Computed values

- monoclinic TaNbW$_2$S$_5$O$_3$ (Cm): DFT (PBE) DOS near E$_F$ (about ±0.4 eV) 0.384 states/eV per atom, energy of mixing ΔE$_{mix}$ (reference states: TaNbW$_2$O$_8$ and TaNbW$_2$S$_8$, both in space group Cmm2) 127.4 meV atom⁻¹
- trigonal HfMoN$_2$ (P3), neutral Mo vacancy (3-fold site), 36-atom supercell: vdW-DF DOS near E$_F$ (about ±0.4 eV) 0.287 states/eV per atom